O-vacancy defect near the interface of an amorphous Hf$_{0.5}$Zr$_{0.5}$O$_{2}$ film on amorphous SiO$_{2}$, 5.6 Å into the amorphous Hf0.5Zr0.5O2 from interface 1, at a site bonded to 3 Zr / DFT (r2SCAN) (remark: one site in one model; the glass itself may hold the carrier; not converged with the cell's size; a lower structure may be missing; the same calculation in HSE06 missed its lab check) / thermodynamic charge-state transition energy (+2/+1) measured from the valence band top of amorphous Hf$_{0.5}$Zr$_{0.5}$O$_{2}$ 3.31 eV